When Nb2WRe in Fm-3m is calculated with DFT-r2SCAN, the calculated energy band gap is 0.00 eV.
We ran AMSET, without screening, in r2SCAN with spin-orbit coupling on ordered SnTe0.5Se0.5 in P21/m, No. 11 (temperature: 900, carriers: electrons, doping: 19) and found that its S (AMSET, n_e = 10¹⁹ cm⁻³, T = 900 K) is -463 μV/K.